{"compound": "Dy2ZnS4", "space_group": "Pnma, #62", "system": "point defect F_S, 4c lattice site at (0.07, 0.25, 0.74) in reduced coordinates", "method": "HSE06", "remark": "4f levels left out", "transition level above valence band (+1/-1) [eV]": 2.96, "transition level below conduction band (+1/-1) [eV]": 0.36}
{"compound": "m-zirconium(IV) oxide", "system": "N_O–La_Zr complex", "method": "PBE0", "remark": "the host may rearrange around La_Zr–N_O(+6); La_Zr–N_O(+6) may not be converged; the host may rearrange around La_Zr–N_O(+5); La_Zr–N_O(+5) may not be converged", "transition level above valence band (+6/+5) [eV]": 0.61}
{"compound": "Cu4CdZnSn2S8", "space_group": "P-42m, #111", "system": "point defect Mg_Cu", "method": "r2SCAN with HSE06 band edges", "transition level above valence band (+1/0) [eV]": 1.12, "transition level below conduction band (+1/0) [eV]": 0.01}
{"compound": "Mg2ZnTe3", "space_group": "Cc, #9", "system": "point defect V_Zn", "method": "HSE06", "transition level above valence band (-1/-2) [eV]": 0.97, "transition level below conduction band (-1/-2) [eV]": 1.96}
{"compound": "magnesium tetraphosphide", "space_group": "P21/c, #14", "system": "point defect V_P, Wyck. 4e, frac. coords [0.4, 0.61, 0.1]", "method": "r2SCAN with HSE06 band edges", "transition level above valence band (+1/0) [eV]": 0.63, "transition level below conduction band (+1/0) [eV]": 0.58, "transition level above valence band (0/-1) [eV]": 0.88, "transition level below conduction band (0/-1) [eV]": 0.33}
{"compound": "wurtz-kesterite Ag2ZnSiS4", "system": "point defect V_Si", "method": "r2SCAN with HSE06 band edges", "remark": "further charges may be stable", "transition level above valence band (+2/+1) [eV]": 0.78, "transition level below conduction band (+2/+1) [eV]": 2.17, "transition level above valence band (+1/0) [eV]": 0.94, "transition level below conduction band (+1/0) [eV]": 2.01, "transition level above valence band (0/-1) [eV]": 1.41, "transition level below conduction band (0/-1) [eV]": 1.55}
{"compound": "HfO2", "space_group": "Pca21", "system": "interstitial N", "method": "r2SCAN with HSE06 band edges", "remark": "further charges may be stable", "transition level above valence band (+3/+2) [eV]": 1.18, "transition level below conduction band (+3/+2) [eV]": 4.90, "transition level above valence band (+2/+1) [eV]": 1.28, "transition level below conduction band (+2/+1) [eV]": 4.80, "transition level above valence band (+1/0) [eV]": 2.00, "transition level below conduction band (+1/0) [eV]": 4.08}
{"compound": "3C-SiC", "space_group": "F-43m", "system": "Cr on Si's site", "experiment": "SiC (4H, P63mc): defect level below the conduction band = 0.74 eV (for Cr, donor, deeper level), defect level below the conduction band = 0.74 eV (for Cr, donor)", "method": "HSE06", "transition level above valence band (+1/0) [eV]": 0.18, "transition level below conduction band (+1/0) [eV]": 2.05}